Calculated properties

Si: silicon with 1 As and 1 C added, and 3 Si removed, structure ce8ae5 was studied in PBEsol, where its energy relative to the initial configuration equals -0.20 eV.